We ran DFT-HSE06 on Ti substituting for Si in disilicon dinitride oxide (Cmc21) (net spin moment: 1 μB for charge -1, 2 μB for charge -2) (remark: one charge is never the lowest (negative U); such values missed their lab check) and found that its FWHM at 0 K of the luminescence from hole capture by a centre of charge -2 is 0.59 eV.

When a metal with a share of the trapped electrons at an O vacancy (charge 0) in amorphous In-Zn oxide (In:Zn = 2:1) is calculated with HSE06 ΔSCF on r2SCAN geometries (remark: not checked against measurements; a learned potential made the glass; some sites may ionize in a larger cell; some sites aren't minima in HSE06; some sites include a lasting rearrangement of the glass), the In 3d binding energy minus its mean value in the defect-free film (averaged over 34 In sites) is -0.35 eV, the In 3d binding energy minus its mean value in the defect-free film (minimum over 34 In sites) is -1.11 eV, the In 3d BE shift vs. the defect-free film's In mean (highest of 34 sites occupied by In) is 0.27 eV, the site-to-site variation (1σ) in the In 3d core-level shift across the 34 sites where the atom in question is In is 0.32 eV, the mean In 3d core-level binding-energy shift over the 9 sites bonded to 3 O (relative to the In mean in the defect-free film) is -0.23 eV and the mean In 3d core-level binding-energy shift over the 22 sites bonded to 4 O (relative to the In mean in the defect-free film) is -0.39 eV.

We ran ωB97M-V/SMD//B3LYP-D4 on the aqueous cleavage of the Si-Si bond of Si(SiH3)(OH)2-SiH3 (a cluster model of silicon) by OH⁻ (1 further explicit water, etchant at 1 mol/L, associative path) (remark: this method missed its lab check; the change with temperature is unreliable; with so few waters the barrier may be far off) and found that its activation free energy at 80 °C (largest rise from the reactants or any earlier minimum) is 43.2 kJ/mol and its per-bond log10 TST rate (rate in s⁻¹) for 1 M etchant at T = 80 °C is 6.5.

When N in an interstitial position in vanadium disilicide (P6222) (in equilibrium with N2 at 1 bar, compound phases excluded) is calculated with PBEsol on rescaled r2SCAN geometries (remark: not checked against measurements), the log10 of the equilibrium concentration of dissolved N in atoms per host atom at 100 °C is -26.6, the log10 of the equilibrium concentration of dissolved N in atoms per host atom at 400 °C is -16.9 and the log10 of the equilibrium concentration of dissolved N in atoms per host atom at 800 °C is -12.3.